First-principles data

monoclinic zirconium dioxide, La-H pair (La_Zr–H_i), charge -1, spin 1/2, about C1 symmetry, nucleus: Zr with 7 O at 2.06 to 2.28 Å, 3.58 Å from the atom with the most spin / r²SCAN on HSE06 geometries (remark: not checked against measurements; this charge is never the stable one) / quadrupolar coupling constant of ⁹¹Zr: -17.8 MHz